Q: What does DFT (LDA) give for Al4P3As [R3m]?
A: The calculated widest gap near the Fermi level is 1.238 eV and the calculated gap between filled and empty levels is 1.238 eV.

Q: What does DFT-PBEsol give for a (010)-oriented NaCd surface [Pmmn, no. 59] (7.8 Å thick film)?
A: The mean distance to the nearest neighbour is 3.086 Å, the distance between the film's outermost nuclei is 5.943 Å and the shortest distance between two atoms is 3.035 Å.

Task: estimate the PET-OMat-S (machine-learned potential) result for RhCoNiAl3 [Immm].
Answer: volume 12 Å³ per atom

Q: What does DFT-PBE give for Sb(Sn) in ordered Sn0.125Si0.375Ge0.5 [P3m1, no. 156] (1-in-4 replacement)?
A: The lattice constant a is 4.062 Å, the lattice constant c is 13.39 Å, the mean distance from the doped site to its 4 nearest neighbours is 2.653 Å and the change in volume per atom is 0.214 %.

Task: estimate the DFT-PBEsol result for a 2D sheet of AlBN2.
Answer: mean in-plane Young's modulus of the sheet 147.1 N/m

Q: What does DFT-PBE give for the (100) surface of FeAlF5 [Immm] (7.2 Å film)?
A: The largest spin moment on one atom is 3.667 μB.

Task: estimate the DFT-PBE result for Al(i)⁰ in ordered AlAs0.75Sb0.25 [R3m, no. 160] (32-atom simulation cell).
Answer: largest shift of a host atom 0.133 Å

Task: estimate the DFT (LDA) result for Mn(Sc) (site 1 of 3) in Sc5AlN6 [C2/m, no. 12] (1-in-15 replacement) (remark: doubtful: the moment doesn't fit the electron count, so bands are partly filled on this k-mesh).
Answer: net spin moment of the cell 2.32 μB and largest spin moment on one atom 2.203 μB

Task: estimate the DFT-PBEsol result for FeCo2Ni3 [P4mm, no. 99].
Answer: formation energy 0.0 eV per atom

Task: estimate the DFT-PBE result for Ti3Ni [Pm-3m, no. 221].
Answer: formation energy -0.1 eV per atom

Q: What does HSE06@PBE give for a neutral In vacancy (site 2 of 3) in In3AlN4 [Pm] (32-atom cell)?
A: The calculated widest gap near the Fermi level is 0.527 eV, the calculated gap between filled and empty levels is 0.527 eV, the net spin moment of the cell is 3 μB and the largest spin moment on one atom is 0.239 μB.

Task: estimate the AM05 result for Ag12Sn3Sb [Pmm2, no. 25].
Answer: density of states within about 0.4 eV of the Fermi level 0.259 states/eV per atom

Task: estimate the DFT-PBE result for a (11-20)-oriented alpha-NaFeO2 surface (7.6 Å thick film) (remark: not the ground state).
Answer: work function 3.4 eV

Task: estimate the DFT-PBEsol result for a (001)-oriented slab of TiAu2 (approximately 13 Å thick, with Ag on the outermost Au sites) (remark: doubtful).
Answer: net magnetic moment 0.2 μB per atom

Q: What does revPBE give for V(Fe)⁰ in L21 Co2FeSi (32-atom simulation cell) (remark: doubtful)?
A: The density of states within about 0.4 eV of the Fermi level is 0.605 states/eV per atom and the spin polarisation near the Fermi level is -27.88 %.

Task: estimate the DFT-PBEsol result for PdSi [P4/nmm, no. 129].
Answer: density of states within about 0.2 eV of the Fermi level 0.252 states/eV per atom and mean Fermi velocity 7.051 10⁵ m/s

Task: estimate the DFT-PBEsol result for a (001)-oriented W2Re surface [Fmmm, no. 69] (6.6 Å thick film) (remark: doubtful: it includes the strain energy of another functional's geometry).
Answer: surface energy 3.7 J/m²

Q: What does PET-MAD-S 1.6 (machine-learned potential) give for Ge substituting for C in Ti2CN [P4/mmm] (1 in 8)?
A: The substitution energy is 3.9 eV.

Task: estimate the DFT-PBE result for the (110) surface of Fe3Si [Fm-3m] (7.9 Å film).
Answer: mean distance to the nearest neighbour 2.413 Å, distance between the film's outermost nuclei 6.056 Å and shortest distance between two atoms 2.403 Å

Task: estimate the DFT-PBEsol result for CoCuAl [F-43m].
Answer: density of states within about 0.2 eV of the Fermi level 0.832 states/eV per atom, mean Fermi velocity 3.059 10⁵ m/s and largest spin moment on one atom 0.000 μB

Task: estimate the DFT-PBE result for Co3CuAg2Sn2 [Pmm2, no. 25].
Answer: density of states within about 0.4 eV of the Fermi level 0.933 states/eV per atom, spin polarisation near the Fermi level -52.37 % and largest spin moment on one atom 1.229 μB

Task: estimate the PET-OMat-S (machine-learned potential) result for V(Cu)⁰ in CuIn2O4 [I4_1/amd, no. 141] (28-atom simulation cell, with respect to the elemental phases).
Answer: formation energy 2.8 eV

Task: estimate the DFT-PBEsol result for a (010)-oriented CoNiGeSi surface [Pmc2_1, no. 26] (5.8 Å thick film).
Answer: density of states within about 0.2 eV of the Fermi level 0.446 states/eV per atom

Task: estimate the DFT-PBE result for ω-Zr [P6/mmm] (remark: doubtful).
Answer: mean Fermi velocity 2.997 10⁵ m/s